BeAl2C2 in P-4m2, (101) surface by r2SCAN (remark: may be polar) => surface energy γ 2.16 J/m²
Ga$_2$Te$_3$(1 0 0) surface in I$\bar{4}$ by r2SCAN+rVV10 => surface energy γ 0.63 J/m²
InHg$_2$LiS$_4$(0 1 0) surface in Pmn2$_1$ by r2SCAN+rVV10 => surface energy γ 0.35 J/m²
HfCa$_2$O$_4$(0 0 1) surface in P4$_1$22 by r2SCAN => surface energy γ 1.11 J/m²